Computed values

1. threefold-coordinated Ga with a dangling bond, bonded to two As and one O, near the interface of Al2O3 on the Ga-terminated GaAs(001) surface, in GaAs, 0.5 Å from the lower cation-terminated GaAs(001)/Al2O3 interface (no. 2): HISS (remark: one site in one model; shallow levels aren't counted) stable charge with the Fermi level at the VBM of GaAs 1 e, stable charge with the Fermi level at the CBM of GaAs -1 e
2. threefold-coordinated As with a dangling bond (bonded to three Ga) near the HfO2/GaAs(110) interface, depth 1.1 Å in GaAs, interface 2 = lower (110) GaAs face meeting HfO2: HSE06 hybrid DFT (remark: one site in one model; shallow levels aren't counted) stable charge with the Fermi level at the VBM of GaAs 0.00 e, stable charge with the Fermi level at the CBM of GaAs -1 e